Compound; Theory; Remark; Penetration barrier through the sheet from the most stable site [eV]
one Nb atom on a free-standing InSe monolayer missing one Se atom from its upper face; rev-vdW-DF2 on r²SCAN+rVV10 geometries; "not checked against measurements; the highest hop lies on one face, not in the crossing; assumes that the spin changes freely"; 1.46
single Ga atom on unsupported 1H-phase MoSe₂ monolayer with a Mo vacancy and three of the Se atoms bonded to it also missing, cut from the upper face; r²SCAN+rVV10; "not checked against measurements; leaving the opening costs more"; 0.88